Compound; Space group; System; Method; Remark; ΔE_sub [eV]
ZrNbSi2As2; P4mm; W substituting for Zr, 1 in 4; PBEsol; -; 1.8
rutile IrO2; -; Y incorporated on the Ir sublattice, on 1 of 8 sublattice sites; r2SCAN; doubtful; -5.6
trigonal VNb3Ta2C3; P3m1, No. 156; Ti incorporated on the vanadium sublattice, on 1 of 4 sublattice sites; SevenNet-l3i5 (machine-learned potential); -; -0.8
zincblende GaSb; F-43m, No. 216; Rh incorporated on the Ga sublattice, on 1 of 16 sublattice sites; PET-OMat-S (machine-learned potential); -; 1.0
tetragonal Sn6SiO8; I-4m2, No. 119; Pt incorporated on the Sn sublattice, on 1 of 12 sublattice sites; PBEsol; -; 3.8
monoclinic ordered Sn0.1Ge0.9; Cm, No. 8; P incorporated on the Ge sublattice (site 4 of 5), on 1 of 27 sublattice sites; MACE-MPA-0 (machine-learned potential); -; 0.1
CaLaCo4Ge4; P4/mmm; Sr substituting for La, 1 in 4; r2SCAN; -; 0.7
cubic MoW2Nb; F-43m, No. 216; Ti incorporated on the W sublattice (next to 4 Mo and 4 W), on 1 of 16 sublattice sites; r²SCAN+SOC; -; 0.0
wurtzite GaP; P6_3mc, No. 186; Ta incorporated on the Ga sublattice, on 1 of 18 sublattice sites; WC; doubtful: it includes the strain energy of another functional's geometry; 2.1
tetragonal Sr4SbP2; I-42d, No. 122; As incorporated on the Sb sublattice, on 1 of 4 sublattice sites; optB88-vdW; doubtful: it includes the strain energy of another functional's geometry; -0.4
HfTiCu3; P4/nmm; Ta substituting for Hf, 1 in 8; r2SCAN; -; 0.8
hexagonal Co5Ge3; P6_3/mcm, No. 193; Al incorporated on the Ge sublattice, on 1 of 12 sublattice sites; PET-OMat-S (machine-learned potential); -; -0.4